Simulation summary

Si(100)-2×1 saturated with one NH₂ and one H per dimer (NH₂ groups aligned on one side of the row), band of the wag of NH2 bonded to Hf and Si (one mode per cell) at the reacting site after the step N-H* + HfCl4 → N-HfCl3* + HCl, 1.2 nm² surface cell
functional: PBEsol
remark: the product may have lower forms
harmonic vibrational frequency: 898 1/cm

α-cristobalite SiO₂(101) surface with 4.9 single silanol groups per nm², band of the torsion of OH bonded to Si (2 modes per cell) at the reacting site before the step Hf-O-H* + ZrCl4 → Hf-O-ZrCl3* + HCl (earlier: HfCl4 binds at O-H and loses Cl as HCl, then H2O replaces the grafted group's Cl with OH, releasing HCl (three times)), 1.6 nm² surface cell
functional: rev-vdW-DF2
remark: such values missed their lab check in r2SCAN+rVV10
harmonic freq. (intensity-weighted avg.): 807 1/cm